Simulation summary

## HfRuP (P-62m)
r²SCAN results
mean force-constant self-term for Hf: 177 N/m
mean force-constant self-term for Ru: 186 N/m
mean force-constant self-term for P: 199 N/m

## Ag3TaTe4 (P-43m)
r2SCAN+rVV10 results
mean force-constant self-term for Ag: 76 N/m
mean force-constant self-term for Ta: 242 N/m
mean force-constant self-term for Te: 129 N/m

## PrMn2Si2 (I4/mmm)
r²SCAN results
mean force-constant self-term for Pr: 113 N/m
mean force-constant self-term for Mn: 118 N/m
mean force-constant self-term for Si: 139 N/m

## Rb2PO3F (Pnma)
r²SCAN results
mean force-constant self-term for Rb: 38 N/m
mean force-constant self-term for P: 1040 N/m
mean force-constant self-term for O: 337 N/m
mean force-constant self-term for F: 158 N/m

## manganotantalite (manganese tantalate)
r2SCAN+U results
mean force-constant self-term for Mn: 129 N/m
mean force-constant self-term for Ta: 564 N/m
mean force-constant self-term for O: 240 N/m

## CuNi3O4 (Cmmm)
r2SCAN+U results
mean force-constant self-term for Cu: 193 N/m
mean force-constant self-term for Ni: 201 N/m
mean force-constant self-term for O: 166 N/m

## europium thioaluminate (Cccm)
r²SCAN results
mean force-constant self-term for Eu: 60 N/m
mean force-constant self-term for Al: 212 N/m
mean force-constant self-term for S: 146 N/m

## Ba4AgSb3O12 (Im-3m)
r²SCAN results
mean force-constant self-term for Ag: 120 N/m
mean force-constant self-term for Ba: 90 N/m
mean force-constant self-term for Sb: 519 N/m
mean force-constant self-term for O: 159 N/m

## yttrium oxyorthogermanate (P2_1/c)
r²SCAN results
mean force-constant self-term for Y: 237 N/m
mean force-constant self-term for Ge: 580 N/m
mean force-constant self-term for O: 223 N/m

## Ga2GeO5 (Cmcm)
r²SCAN results
mean force-constant self-term for Ga: 297 N/m
mean force-constant self-term for Ge: 439 N/m
mean force-constant self-term for O: 271 N/m

## orthorhombic MnCoSi
r²SCAN results
mean force-constant self-term for Mn: 130 N/m
mean force-constant self-term for Co: 220 N/m
mean force-constant self-term for Si: 227 N/m

## BaV4O9 (P2/c)
r2SCAN+U results
mean force-constant self-term for Ba: 58 N/m
mean force-constant self-term for V: 440 N/m
mean force-constant self-term for O: 229 N/m

## SrFeRuO6 (P312)
r2SCAN+U results
mean force-constant self-term for Sr: 91 N/m
mean force-constant self-term for Fe: 446 N/m
mean force-constant self-term for Ru: 541 N/m
mean force-constant self-term for O: 207 N/m

## KCr5S8 (C2/m)
r²SCAN results
mean force-constant self-term for K: 18 N/m
mean force-constant self-term for Cr: 182 N/m
mean force-constant self-term for S: 146 N/m

## CsPaOS2 (P2_1/m)
r2SCAN+rVV10 results
mean force-constant self-term for Cs: 34 N/m
mean force-constant self-term for Pa: 376 N/m
mean force-constant self-term for O: 201 N/m
mean force-constant self-term for S: 93 N/m

## manganese silicon telluride (P-31c)
r2SCAN+rVV10 results
mean force-constant self-term for Mn: 51 N/m
mean force-constant self-term for Si: 203 N/m
mean force-constant self-term for Te: 99 N/m